First-principles data

Ce2SeS2 (space group Immm, orthorhombic) was studied in r²SCAN+rVV10, where its DOS effective mass m_d* of the conduction band equals 1.3 m₀, its effective DOS N_c (T = 300 K) equals 3.9e+19 cm^-3, its energy offset of the next same-spin conduction band equals 0.14 eV, its valence band DOS mass equals 27 m₀, its effective valence band density of states (300 K) equals 3.5e+21 cm^-3 and its valence-band separation E_v1 − E_v2 within the VBM spin channel equals 0.00 eV.
Within r2SCAN, Ca4RhPd3 (space group P4/mmm, tetragonal) is found to have a CIELAB lightness of 84, an a* (CIELAB colour) of 2, a b* (CIELAB color) of 10 and a C* of 11.
TlPbRuCl6 (space group P-31c) was studied in r²SCAN+rVV10, where its mean Bader effective charge Q_B of Tl equals 0.78 e, its mean Bader effective charge Q_B of Pb equals 1.34 e, its mean Bader effective charge Q_B of Ru equals 1.22 e and its mean Bader effective charge Q_B of Cl equals -0.56 e.
Within r²SCAN+rVV10, C8H5ClIN3 (space group Pna21, orthorhombic) is found to have a zz component of the I electric-field-gradient tensor in its principal axis system of 122 ×10²¹ V/m², an EFG asymmetry parameter η at the I site of 0.08, an unsigned quadrupole coupling constant (QCC) of I of 2027 MHz, a highest zero-field quadrupole resonance frequency of the I nuclei of 607 MHz, a zz component of the Cl electric-field-gradient tensor in its principal axis system of 35.0 ×10²¹ V/m² and an EFG asymmetry parameter η at the Cl site of 0.11.
Within r2SCAN, Li2Tl(CO3)(PO4) (space group P21/m) is found to have a mean Bader effective charge Q_B of Li of 0.92 e, a mean Bader effective charge Q_B of Tl of 1.74 e, a mean Bader effective charge Q_B of C of 2.35 e, a mean Bader effective charge Q_B of P of 3.87 e and a mean Bader effective charge Q_B of O of -1.40 e.
Within r²SCAN+rVV10, BaLaCl5 (space group C2/c, monoclinic) is found to have a C46 of 4.9 GPa.
BaSrPt (space group P3m1, trigonal) was studied in r²SCAN+rVV10, where its CIELAB lightness equals 68, its a* (CIELAB colour) equals 7, its b* (CIELAB color) equals 22 and its C* equals 23.
Within r2SCAN, Sc5CoAu4 (space group P4/mmm, tetragonal) is found to have an average Bader volume of Sc of 11.0 Å3, an average Bader volume of Co of 22.1 Å3 and an average Bader volume of Au of 27.4 Å3.